When Ga4Sb2O9 [Pbam, #55] is calculated with DFT (r2SCAN), the bulk modulus K is 108 GPa.
We ran DFT (r2SCAN) on CaRuRhSi2 [I-4m2] and found that its bulk modulus K is 128 GPa.
We ran r²SCAN+rVV10 on Sc2S3 [R-3] and found that its bulk modulus K is 81 GPa.
When LaPtAg [Cmcm] is calculated with DFT (r2SCAN), the bulk modulus K is 81 GPa.